With PBEsol, we obtain for BaAl₂ZrO₆ (R32, #155) (under 1.5 GPa) a volumetric strain of -0.841 %.
With PBEsol, we obtain for Ba₃ZrTi₂O₉ (P4mm, #99) (under 15 GPa) a volumetric strain of -7.283 %.
Calculations on alpha-aluminium oxide (under 3 GPa) with PBEsol yield a volumetric strain of -1.193 %.
Calculations on ScAg₄ (I4/m, #87) (under 4 GPa) with PBEsol yield a volumetric strain of -3.229 %.